Calculated properties

Crystal  Symmetry  Functional  Result
As2TeSe2  R3m, no. 160  r²SCAN+rVV10  occupied Te 5p band center relative to the valence band maximum -2.87 eV; electron occupation of the 4p subshell per selenium atom 4.3; occupied Se 4p band center relative to the valence band maximum -2.93 eV
CeHCl5  C2/c, no. 15  r²SCAN+rVV10  occupied Cl 3p band center relative to the valence band maximum -1.19 eV
CuCsPSe3  P21/c, no. 14  r²SCAN+rVV10  occupied Se 4p band center relative to the valence band maximum -2.80 eV
CdSiAsP  Cc, no. 9  r²SCAN  occupied As 4p band center relative to the valence band maximum -2.63 eV; electron occupation of the 3p subshell per phosphorus atom 4.1; occupied P 3p band center relative to the valence band maximum -3.03 eV
Ga2PtI4Cl4  C2/m, no. 12  r²SCAN+rVV10  occupied I 5p band center relative to the valence band maximum -2.42 eV; electron occupation of the 3p subshell per chlorine atom 5.4; occupied Cl 3p band center relative to the valence band maximum -2.58 eV
MgLaCsI6  P312, no. 149  r²SCAN+rVV10  occupied I 5p band center relative to the valence band maximum -0.93 eV
CsPbHgBr5  C2/c  r²SCAN+rVV10  occupied Hg 5d band center relative to the valence band maximum -5.99 eV; electron occupation of the 4p subshell per bromine atom 5.5; occupied Br 4p band center relative to the valence band maximum -1.66 eV
SnNaCsBr4  P21/m, no. 11  r²SCAN+rVV10  occupied Br 4p band center relative to the valence band maximum -1.78 eV
RbFeZrSe3  P21/m  r²SCAN+rVV10  occupied Se 4p band center relative to the valence band maximum -3.31 eV
ZrCs2Br4Cl2  C2/m, no. 12  r²SCAN+rVV10  occupied Cl 3p band center relative to the valence band maximum -1.82 eV
PuCdRbS3  P21/m, no. 11  r²SCAN+rVV10  occupied Pu 5f band center relative to the valence band maximum -0.84 eV; electron occupation of the 3p subshell per sulfur atom 4.8; occupied S 3p band center relative to the valence band maximum -3.04 eV
Cs2TlSn2Br7  I4/mmm  r²SCAN+rVV10  occupied Sn 5s band center relative to the valence band maximum -6.03 eV; electron occupation of the 5p subshell per tin atom 1.6; electron occupation of the 4p subshell per bromine atom 5.5; occupied Br 4p band center relative to the valence band maximum -3.41 eV
AgLaCaTeSe2  Cmcm, no. 63  r²SCAN+rVV10  occupied Te 5s band center relative to the valence band maximum -10.71 eV; electron occupation of the 5p subshell per tellurium atom 4.9; occupied Te 5p band center relative to the valence band maximum -2.11 eV; electron occupation of the 4p subshell per selenium atom 4.9; occupied Se 4p band center relative to the valence band maximum -2.28 eV
RaLa2ZnS5  I4/mcm  r²SCAN+rVV10  occupied S 3p band center relative to the valence band maximum -1.95 eV
double perovskite ScKCs2Cl6  -  r²SCAN+rVV10  occupied Cl 3p band center relative to the valence band maximum -1.05 eV
Ag2NaSbCl8  P-1, no. 2  r²SCAN+rVV10  occupied Cl 3p band center relative to the valence band maximum -2.67 eV